DFT results

HSE06 on r2SCAN+rVV10 geometries gives monolayer SnGeSSe in the SnS structure (Ge, Se above, Sn, S below) (homogeneous switching at fixed cell) (remark: not checked against measurements; not at this method's own saddle) a polarization switching barrier of 237.52 meV per 4-atom cell.